Simulation summary

monoclinic AgPH₂Se₂ in No. 12 / r2SCAN + SOC / bandgap (r2SCAN, SOC included): 1.55 eV
orthorhombic RbCdAuSe₂ (rubidium cadmium gold selenide) in No. 67 / r2SCAN + SOC / bandgap (r2SCAN, SOC included): 2.04 eV
Cs2HfBi2 in Ibam / r2SCAN + SOC / bandgap (r2SCAN, SOC included): 0.32 eV
triclinic C₆H₂₀N₆O₈Pt in No. 2 / r2SCAN + SOC / bandgap (r2SCAN, SOC included): 3.48 eV